DFT results

Within DFT (r2SCAN), SnBaTeO₆ (P312, no. 149) is found to have a specific heat at constant volume at 298 K of 0.351 J/g·K.
La2GaN3 (C2/c) was studied in DFT (r2SCAN), where its specific heat at constant volume at 298 K equals 0.320 J/g·K.